With PET-OMat-S (machine-learned potential), we obtain for ordered Ta0.5Nb0.5Si in R-3m a volume per atom of 17 Å^3/atom.
Calculations on Pd3Cd3Sb2 in Pm with DFT (PBEsol) yield a volume per atom of 19 Å^3/atom.